compound; space group; method; result; lab value
copper cobaltite (CuCo2O4); #141; DFT (r2SCAN); formation energy -1.19 eV per atom; -
Cs2MnCl4; I4/mmm; r²SCAN+U+rVV10; magnetic moment 0.00 μB per atom; -
LaMnSiF; #166; DFT (r2SCAN); "smallest cell that fits Fe(001) within 2% 222 Å²; strain at the best simple match to Fe(001) 25.0 %"; -
MnFe6PtN2; #123; DFT (r2SCAN); formation energy -0.20 eV per atom; -
CuNi3O4; P4/nmm; DFT (r2SCAN); "largest atomic moment 1.57 μB; magnetisation 0.00 T"; -
K6BeMoO4F6; #160; DFT (r2SCAN); volume 17.1 Å³ per atom; -
K3Mn2Cl7; #139; r²SCAN+U; "density 2.46 g/cm³; energy above competing phases 14 meV/atom"; density = 2.47 g/cm³ (K3Mn2Cl7 type, tetragonal, X-ray density)
YZnAsO; #186; DFT (r2SCAN); magnetic moment 0.00 μB per atom; -
ZnTh(BO3)2; #113; DFT (LDA); density 5.77 g/cm³; -
Ba2FeF6; I4/mmm; r²SCAN+U; strain at the best match to Fe(001) that keeps its symmetry 3.8 %; -
calcite-type iron borate; -; r²SCAN+U; "density 4.23 g/cm³; energy above competing phases -28 meV/atom"; density = 4.28 g/cm³ (trigonal, 298 K, X-ray density)
Heusler TiMnCo2; Fm-3m; DFT (r2SCAN); "density 7.33 g/cm³; energy above competing phases -27 meV/atom; cohesive energy 4.72 eV/atom; states at Fermi level 0.36 per eV per atom"; -